| Compound | Symmetry | Case | Functional | Remark | Result |
|---|---|---|---|---|---|
| a-InGaZnO₄ | - | O atom (bonded to 2 In, 1 Ga and 1 Zn; 3.05 Å from the defect) at an O vacancy holding one H (charge -1; as H on metal; the missing O was bonded to 2 Ga and 1 Zn; nearest metals Ga at 1.5 Å, Ga at 1.5 Å, Zn at 2.0 Å, Zn at 3.8 Å and In at 3.8 Å) | LAK on r2SCAN geometries | such values missed their lab check; a learned potential made the glass; metals trap two of the electrons, and in HSE06 such forms are almost never as stable as charge +1 | C_Q(¹⁷O) 2.40 MHz |
| surface reaction CH₃C(O)₂CHC(O)O* + O* ⟶ CH₃C(O)₂CC(O)O* + OH* on the Rh(100) slab | - | - | r2SCAN+rVV10//rev-vdW-DF2 | the same calculation in rev-vdW-DF2 missed its lab check | barrier height from the separately adsorbed reactants 1.86 eV |
| HfO2 | Pca21 | Sr on Hf's site next to Sr on Hf's site, charge -1, spin 1/2, about C1 symmetry, nucleus: Hf with 7 O at 2.02 to 2.29 Å, 3.99 Å from the atom with the most spin | DD-PBE0 on HSE06 geometries | the electron may be partly the host's own; the isotropic part lacks core polarization | isotropic hyperfine coupling constant of ¹⁷⁷Hf 27.2 MHz; ¹⁷⁷Hf dipolar HFC A_dip (A∥ = A_iso + 2A_dip) 6.09 MHz |
| OH adsorbed on I-precovered Mo(321) with 6.3 I atoms per nm² | - | 1.11 nm² of surface per periodic cell | rev-vdW-DF2 | this method missed its lab check on clean surfaces | ΔE_f [H₂O(g)/H₂(g) reference] -1.18 eV; adsorption energy difference from the bare surface (positive if weaker) 0.63 eV |
| Ru | P6₃/mmc, hexagonal | randomly distributed substitutional Ar on Ru sites, N_defects/N_sites = 6.2/100 | DFT-PBEsol | - | typical spacing from one argon atom to the closest other argon atom 2.93 Å; typical separation of Ar from its nearest Ru neighbour 2.55 Å; typical spacing from one ruthenium atom to the closest other ruthenium atom 2.57 Å |
| a free-standing (100) film of 6 cation layers cut from polar orthorhombic (Pca21) ZrO2 | - | polar axis c, with 1 NH3 taken up on each face per 26 Å² cell | PBEsol on r2SCAN+rVV10 geometries | not checked against measurements; the bare film is only metastable | reaction energy per NH₃ taken up by the bare film (negative if exothermic) -1.170 eV |
| reaction Si2H6* → 2 SiH3* on Ru/Si-terminated CsCl-type RuSi(110) precovered with 6.2 CO per nm² | - | 0.97 nm² of surface per periodic cell | harmonic transition-state theory on r2SCAN+rVV10//rev-vdW-DF2 | the same calculation in rev-vdW-DF2 missed its lab check on clean surfaces' barriers; an adsorbate has partly split; an adsorbed state may be short-lived; it may split as it lands | log₁₀ of the forward rate constant k_f (s⁻¹) at 200 °C 5.0; log₁₀ of the forward rate constant k_f (s⁻¹) at 300 °C 6.4; log₁₀ of the forward rate constant k_f (s⁻¹) at 400 °C 7.3 |
| La interstitial in hydrogenated amorphous silicon carbonitride (a-SiCN:H, 21 at.% H) | - | charge +3, Fermi level at the gap centre, ⟨lowest-energy site⟩ averaged over the simulation cells | r2SCAN+rVV10 on r2SCAN geometries | not checked against measurements; the glass is a bond-switching model; the guest binds to a flaw of the glass in some cells; the glass settled further in some cells | E_sol (ref. bulk La) -0.92 eV; solution energy relative to a free La atom -5.13 eV |
| amorphous 1:4:1 indium-gallium-zinc oxide | - | O atom (bonded to 3 Ga; 3.90 Å from the defect) at interstitial H (charge -1; as a hydroxyl; nearest metals Ga at 2.4 Å, Ga at 2.5 Å, Ga at 2.6 Å, Ga at 3.0 Å and In at 3.1 Å) | LAK on r2SCAN geometries | such values missed their lab check; a learned potential made the glass; metals trap two of the electrons, and in HSE06 such forms are almost never as stable as charge +1 | C_Q(¹⁷O) 3.96 MHz |
| Mg at the Σ13 (431)[-111] symmetric tilt grain boundary in fcc Cu | - | most stable site, one solute atom per 0.98 nm² | DFT-r2SCAN | - | smallest Mg-Cu spacing around the Mg solute 2.59 Å; Bader charge of the magnesium solute 1.59 e; volume of the Voronoi polyhedron around the Mg solute 14.7 Å3 |
| SiO2 on Si0.75Ge0.25(001) strained to Si | - | Si dangling bond (backed by two Si and one Ge, a model of the Pb1 centre) with Sb in place of the Si near the interface, 1.0 Å into the Si0.75Ge0.25 from interface 1 | DFT-HSE06 | one site in one model | integrated spin density in charge state 0 0.00 μ_B; distance from the Sb atom to its nearest bonded neighbor, Si, in the 0 charge state 2.546 Å; IAO charge of the Sb atom, charge state 0 0.02 e |
| t-phase ZrO₂ (P42/nmc) with 6.25% Lu (cation-site basis) and 1.56% compensating O vacancies (O-site basis) | - | lattice-matched to the polar phase's (111) plane under 0% biaxial strain, own minimum-energy orientation, cation disorder from a single Zr₃₀Lu₂O₆₃ SQS | DFT-PBEsol | the same calculation in r2SCAN+rVV10 missed its lab check | energy relative to the polar o-phase (Pca2_1) film 4.9 meV per formula unit |
| wet-etch reaction in which aqueous OH⁻ breaks the Si-Si bond of silicon modeled as a Si(SiH₃)(OH)₂-SiH₃ cluster | - | 1 extra explicit H2O, etchant concentration 1 mol/L, stepwise via adduct | ωB97M-V/SMD//B3LYP-D4 | this method missed its lab check; with so few waters the barrier may be far off | ΔE‡_elec(gas) contribution to ΔG‡ (25 °C) 41.7 kJ mol⁻¹; continuum solvation term of the activation Gibbs energy ΔG‡ at 25 °C 5.8 kJ mol⁻¹; zero-point correction to the Gibbs free energy barrier at 25 °C -9.4 kJ mol⁻¹; thermal enthalpy contribution to ΔG‡ at 25 °C -3.1 kJ mol⁻¹; entropic component of the activation free energy (−TΔS, 25 °C) 7.4 kJ mol⁻¹ |
| amorphous gallium zinc oxide with an atomic Ga:Zn ratio of 1:1 | - | O atom (bonded to 1 Ga and 2 Zn; 3.65 Å from the defect) at interstitial H (charge -1; as a hydroxyl; nearest metals Zn at 2.5 Å, Ga at 2.6 Å, Ga at 2.6 Å, Zn at 2.7 Å and Zn at 2.9 Å) | DFT-r2SCAN | not checked against measurements; a learned potential made the glass; metals trap two of the electrons; without the cell's charged background, about 0.2 eV higher per unit of positive charge; with the core hole its sign may differ | initial-state ΔBE(O 1s) vs. the O mean in the defect-free film -0.21 eV; ΔE_B(O 1s, initial state) with respect to the same site in the defect-free cell 0.03 eV |
| beta-SiC | - | Pt(Si) defect, minimum-energy configuration at every charge state | DFT-HSE06 | the spin is unsure; not checked against measurements | Ω_rel at q = 0 6.5 Å3; biaxial strain coefficient of the defect formation energy ((001) plane, tensile positive), lowest value over all orientations, charge state 0 -200 meV/%; largest (most positive or least negative) strain derivative of the formation energy among defect orientations, (001) biaxial tension, q = 0 -87 meV/%; lowest slope of formation energy vs. tensile strain among defect orientations, uniaxial stress along [110], charge 0 -106 meV/%; maximum ∂E_form/∂ε over orientations, uniaxial tension along [110] with lateral relaxation, charge state 0 -46 meV/% |
| gaseous WO2(NEt2)2 | - | name: bis(diethylamido)dioxotungsten | ωB97M-V without VV10//ωB97X-D3(BJ) | not checked against measurements | isotropic static electronic polarizability 24.2 Å3 |